First-principles data

| Formula | Symmetry | System | Functional | Remark | Result |
|---|---|---|---|---|---|
| Sc2PAs | R-3m | (11-20) surface, 7.5 Å film | HISS | doubtful | calculated lowest direct bandgap 0.907 eV |
| intermetallic Ni3Sn | No. 59 | (001) slab, 4.5-Å-thick slab | r2SCAN | - | surface energy per unit area 1.4 J m-2 |
| AuAgF6 (gold silver fluoride) | No. 149 | substitutional cadmium impurity at the silver site (Cd_{Ag}), site fraction 1/6 | HSE06 | - | calculated widest band gap in the vicinity of the Fermi level 1.877 eV; calculated occupied-unoccupied gap 0.000 eV |
| intermetallic V3Al | No. 65 | (010) slab, 4.2-Å-thick slab | r2SCAN | - | average DOS within approximately ±0.2 eV of the Fermi level 1.085 states/eV per atom |
| intermetallic NiAuZn3 | No. 11 | - | vdW-DF-C09 | - | average DOS within approximately ±0.2 eV of the Fermi level 0.290 states/eV per atom |
| B6As5Sb | No. 6 | - | HSE06 | - | calculated widest band gap in the vicinity of the Fermi level 1.509 eV; calculated occupied-unoccupied gap 1.509 eV |
| Y5SnSe4 (yttrium tin selenide) | No. 87 | substitutional tellurium impurity at the selenium site (Te_{Se}), site fraction 1/12 | r2SCAN | - | length of lattice vector a 9.326 Å; lattice constant c 5.894 Å; average distance from the dopant site to its 6 nearest neighbors 3.065 Å; atomic volume change ΔΩ/Ω0 1.394 % |
| intermetallic Mn3NiSn8 | No. 89 | - | BEEF-vdW | not the ground state | average DOS within approximately ±0.4 eV of the Fermi level 0.702 states/eV per atom; electron spin polarization in an energy window around EF -30.06 %; largest on-site spin moment 3.346 μ_B |
| Sr2CuO2Br | No. 166 | (11-20) slab, 4.0-Å-thick slab | PBEsol+U+D3 | - | VBM depth below vacuum 3.4 eV |
| SrGe2As2 | No. 166 | - | r2SCAN | doubtful: it includes the strain energy of another functional's geometry | formation energy -0.5 eV atom⁻¹ |
| TiMoN | I41md | (110) surface, 4.4 Å film | WC | - | E_vac − EF 3.3 eV |
| Ti6Sn2O (titanium tin oxide) | No. 225 | (111) slab, 19.1-Å-thick slab | r2SCAN | - | surface energy per unit area 1.7 J m-2 |
| Mo4CoGaS8 (molybdenum cobalt gallium sulfide) | No. 216 | - | HSE06 | doubtful: the cell's symmetry or starting geometry may have kept it from a lower structure | calculated bandgap 0.0 eV |
| Cs2U2O7 (cesium uranium oxide) | No. 12 | neutral uranium-site vacancy (V_{U}), 33-atom supercell | optB88-vdW+U | doubtful | calculated widest band gap in the vicinity of the Fermi level 1.741 eV |
| AgBO2 | C2/m | Zn atom occupying a B lattice site, 1 in 8 | PBEsol+D3(BJ) | - | calculated widest band gap in the vicinity of the Fermi level 1.518 eV; calculated occupied-unoccupied gap 0.000 eV |
| PtSTe | No. 8 | - | r2SCAN+SOC | doubtful: it includes the strain energy of another functional's geometry | formation energy -0.4 eV atom⁻¹ |
| Sc3Ni4Ge2Si2 | Immm | neutral Si-on-Ge antisite, 33-atom cell | MGGAC | - | average DOS within approximately ±0.4 eV of the Fermi level 0.477 states/eV per atom |
| NaIBr3 | No. 2 | - | PBEsol | - | length of lattice vector a 6.125 Å; b lattice parameter 7.497 Å; lattice constant c 8.516 Å |
| InGa2P2Sb | No. 8 | neutral phosphorus-on-indium antisite defect (P_{In}), 36-site supercell, all Δμ = 0 relative to the elemental phases | PET-OMat-S (machine-learned potential) | - | ΔEf 2.0 eV |
| YZrMo4 | F-43m | neutral Mo vacancy, 24-atom cell | PBEsol | - | average DOS within approximately ±0.4 eV of the Fermi level 1.003 states/eV per atom |
| Sn2S3Se | No. 2 | 2D sheet, 2L | r2SCAN+rVV10 | - | VBM depth below vacuum 6.8 eV |
| A15 Ta3Au | - | substitutional yttrium impurity at the tantalum site (Y_{Ta}), site fraction 1/24 | PBEsol | - | substitution energy 0.4 eV |
| Ag2CuVTe4 (silver copper vanadium telluride) | No. 111 | - | HISS | - | calculated widest band gap in the vicinity of the Fermi level 1.389 eV; calculated occupied-unoccupied gap 1.389 eV |
| intermetallic MgLaZnIn2 | No. 119 | (100) slab, 6.7-Å-thick slab | HSE06 | - | average DOS within approximately ±0.2 eV of the Fermi level 0.502 states/eV per atom |